First-principles data

Mg6IrCu5 (Cmmm) was studied in r2SCAN, where its DOS(EF) (with SOC) equals 0.35 per eV per atom and its E_coh (SOC) equals 3.13 eV/atom.

Rh2FeSn (Fm-3m) was studied in r2SCAN, where its DOS(EF) (with SOC) equals 0.51 per eV per atom.

Within r2SCAN, La2IrAl3 (P63/mmc) is found to have a DOS(EF) (with SOC) of 0.52 per eV per atom and an E_coh (SOC) of 4.86 eV/atom.

Ca3PtZn8 (R-3m) was studied in r2SCAN, where its DOS(EF) (with SOC) equals 0.41 per eV per atom and its E_coh (SOC) equals 2.35 eV/atom.

Ta8NbMo2 (C2/m) was studied in r2SCAN, where its DOS(EF) (with SOC) equals 1.01 per eV per atom.

Hf3NiRu2 (P4/mmm) was studied in r2SCAN, where its DOS(EF) (with SOC) equals 0.41 per eV per atom and its E_coh (SOC) equals 6.50 eV/atom.

Y2MgIr4Ge3 (P-4m2) was studied in r2SCAN, where its DOS(EF) (with SOC) equals 0.51 per eV per atom.

Mg2HfZn3 (P4/mmm) was studied in r2SCAN, where its DOS(EF) (with SOC) equals 0.35 per eV per atom and its E_coh (SOC) equals 2.45 eV/atom.

La2ScNiRh2Sn3 (Amm2) was studied in r2SCAN, where its DOS(EF) (with SOC) equals 0.58 per eV per atom.

Within r2SCAN, AuSbTeO6 (P-31c) is found to have a DOS(EF) (with SOC) of 0.17 per eV per atom.

Cs3SnSb3 (Cm) was studied in r2SCAN+rVV10, where its DOS(EF) (with SOC) equals 0.02 per eV per atom.

Within r2SCAN, Cu3AuAl2 (I41/amd) is found to have a DOS(EF) (with SOC) of 0.19 per eV per atom.

Ba2Pd6InSn (C2/m) was studied in r2SCAN, where its DOS(EF) (with SOC) equals 0.35 per eV per atom.

CaTiNbIr2 (I-4m2) was studied in r2SCAN, where its DOS(EF) (with SOC) equals 0.56 per eV per atom and its E_coh (SOC) equals 5.86 eV/atom.

RhSnAs (P21/c) was studied in r2SCAN, where its DOS(EF) (with SOC) equals 0.42 per eV per atom.

Within r2SCAN+rVV10, PbHgO (P4/nmm) is found to have a DOS(EF) (with SOC) of 0.06 per eV per atom.

Sr2Ag3AuSb4 (P-4m2) was studied in r2SCAN+rVV10, where its DOS(EF) (with SOC) equals 0.27 per eV per atom.

La4SnBiSe2 (P2/m) was studied in r2SCAN+rVV10, where its DOS(EF) (with SOC) equals 0.33 per eV per atom.

MgHf2N3 (Pnma) was studied in r2SCAN, where its DOS(EF) (with SOC) equals 0.15 per eV per atom and its E_coh (SOC) equals 6.46 eV/atom.

Within r2SCAN, Pt8AuB5 (C2/m) is found to have a DOS(EF) (with SOC) of 0.19 per eV per atom.

Within r2SCAN, ZrNiIr (P63/mmc) is found to have a DOS(EF) (with SOC) of 0.56 per eV per atom and an E_coh (SOC) of 6.22 eV/atom.

Within r2SCAN, NiRuIrPt (P4mm) is found to have a DOS(EF) (with SOC) of 0.95 per eV per atom and an E_coh (SOC) of 5.59 eV/atom.

Within r2SCAN, HfCuGa5 (P4/mmm) is found to have a DOS(EF) (with SOC) of 0.31 per eV per atom.

Within r2SCAN+rVV10, InSn3I8 (R-3m) is found to have a DOS(EF) (with SOC) of 0.12 per eV per atom.

Mg8PdAu2 (Immm) was studied in r2SCAN, where its DOS(EF) (with SOC) equals 0.32 per eV per atom.

Within r2SCAN, Li2Ag2Au2InAl (P-4m2) is found to have a DOS(EF) (with SOC) of 0.26 per eV per atom.

Within r2SCAN, ZrTiBi (Cmcm) is found to have a DOS(EF) (with SOC) of 0.54 per eV per atom.

BiPuO4 (I41/amd) was studied in r2SCAN, where its DOS(EF) (with SOC) equals 0.29 per eV per atom.

Ti3VIr (Pm-3m) was studied in r2SCAN, where its DOS(EF) (with SOC) equals 0.73 per eV per atom and its E_coh (SOC) equals 5.48 eV/atom.

La2Rh5Sb2 (P4/mmm) was studied in r2SCAN, where its DOS(EF) (with SOC) equals 0.45 per eV per atom.

Ba2AuIn (P21/m) was studied in r2SCAN, where its DOS(EF) (with SOC) equals 0.33 per eV per atom.

TiTaB4 (I-4m2) was studied in r2SCAN, where its DOS(EF) (with SOC) equals 0.22 per eV per atom and its E_coh (SOC) equals 7.07 eV/atom.